Simulation summary

Task: estimate the r²SCAN result for A15 Mo$_3$Ge.
Answer: elastic stiffness C11 460 GPa, elastic stiffness C12 150 GPa and elastic stiffness C44 111 GPa

Task: estimate the r²SCAN result for Y$_5$Ge$_3$C in P6$_3$/mcm, #193.
Answer: first-neighbor distance r(Y–C) 2.48 angstrom and first-neighbor distance r(Y–Ge) 3.02 angstrom

Task: estimate the r²SCAN result for Ca$_3$PtCu in Pmmn, #59.
Answer: ε$_1$ at 633 nm -8.0 and imaginary part of the dielectric function at 633 nm 9.2

Task: estimate the r²SCAN result for Er2Al3Si2 in C2/m.
Answer: mean atoms-in-molecules (AIM) charge on Er 1.38 e, mean atoms-in-molecules (AIM) charge on Al 0.33 e and mean atoms-in-molecules (AIM) charge on Si -1.88 e

Q: What does r²SCAN shifted to the HSE06 gap+SOC give for CsCu$_2$AtCl$_2$ in P2$_1$/m, #11?
A: The index of refraction at 589 nm for light polarized 38° from the c-axis is 2.03, the RI at 589 nm (along b) is 2.09 and the RI at 589 nm (vibration direction 16° from a) is 2.19.

Task: estimate the r²SCAN+rVV10 result for CsTl2U3S8 in Cm.
Answer: Cs-site V$_{zz}$ -9.67 ×10²¹ V/m², EFG asymmetry (Cs) 0.42, modulus of the cesium nuclear quadrupole coupling e²Qq/h 0.802 MHz and highest NQR transition frequency for Cs 0.169 MHz

Task: estimate the HSE06 result for Rb$_3$V$_5$O$_{14}$ in P31m, #157.
Answer: calculated minimum direct energy gap 3.58 eV and bandgap calculated with spin–orbit coupling (SOC) 3.48 eV

Task: estimate the r²SCAN result for Sc$_8$CO$_3$N$_4$ in R-3m, #166.
Answer: mean atoms-in-molecules (AIM) basin volume for Sc 9.0 Å3, mean atoms-in-molecules (AIM) basin volume for C 15.9 Å3, mean atoms-in-molecules (AIM) basin volume for O 12.8 Å3 and mean atoms-in-molecules (AIM) basin volume for N 14.0 Å3